Computed values

Task: estimate the HSE result for C<sub>22</sub>H<sub>18</sub> in No. 2.
Answer: theoretical min. direct gap 4.56 eV and theoretical SOC-corrected band gap 4.51 eV

Q: What does r²SCAN give for Hf1 Mn4 Nb1 in No. 216?
A: The nearest-neighbour Mn–Mn distance is 2.54 Å, the d<sub>NN</sub>(Hf–Mn) is 2.98 Å and the d<sub>NN</sub>(Nb–Mn) is 2.98 Å.

Q: What does r²SCAN give for Pd1 Zn1 in No. 12?
A: The Pd 4d PDOS at E<sub>F</sub> (states/eV/Pd atom) is 0.15 and the Zn 3d PDOS at E<sub>F</sub> (states/eV/Zn atom) is 0.007.

Task: estimate the r2SCAN+U result for Ca7 Mn6 O22 Sr1 Ti2 in No. 1.
Answer: mean Sr Bader volume 15.5 Å^3, mean Ca Bader volume 11.6 Å^3, mean Mn Bader volume 8.3 Å^3, mean Ti Bader volume 7.3 Å^3 and mean O Bader volume 12.6 Å^3

Task: estimate the r²SCAN result for Sr2Pd3GaSi4 in P-4m2.
Answer: absolute value of eQV_zz/h at the gallium nucleus 19.0 MHz and highest zero-field quadrupole resonance frequency of the Ga nuclei 9.50 MHz

Q: What does r2SCAN+rVV10 give for S4 Sc1 Tl5 in No. 12?
A: The mean atomic volume is 27.0 A^3/atom.

Task: estimate the r²SCAN result for Ag1 Ga5 Ti4 in No. 123.
Answer: d<sub>NN</sub>(Ti–Ga) 2.76 Å and nearest-neighbour Ag–Ag distance 2.82 Å

Task: estimate the r²SCAN result for In4 Mg3 Sr1 in No. 123.
Answer: mean Sr Bader volume 19.7 Å^3, mean Mg Bader volume 9.5 Å^3 and mean In Bader volume 38.4 Å^3

Q: What does r2SCAN+U give for Cl6 Li1 Mn1 Sc1 in No. 163?
A: The in-plane (ab) hole effective mass is 5.6 m_0 and the hole effective mass along c is 11 m_0.

Q: What does r²SCAN give for Ba12 Mg1 Sr3 in No. 123?
A: The density of states at the Fermi level is 1.04 per eV per atom.

Q: What does r2SCAN+rVV10 give for Hg1 Mg2 Se5 Zn2 in No. 119?
A: The electron DOS effective mass is 0.16 m_0, the effective DOS N<sub>c</sub> (T = 300 K) is 1.5e+18 cm^-3, the gap to the next-higher conduction band is 1.63 eV, the hole effective mass is 0.94 m_0, the density of states effective mass of holes is 2.6 m_0 and the N<sub>v</sub> at 300 K is 1.1e+20 cm^-3.

Q: What does r²SCAN give for Ga1 La3 Rh1 in No. 12 (remark: metallic, and in good metals electrons carry most of the heat)?
A: The bulk/shear modulus ratio is 2.99, the P-wave velocity V<sub>P</sub> is 3.06 km/s, the transverse sound velocity is 1.47 km/s, the mean acoustic wave velocity is 1.65 km/s, the Debye characteristic temperature is 161 K and the minimum lattice thermal conductivity κ<sub>min</sub> is 0.36 W m⁻¹ K⁻¹.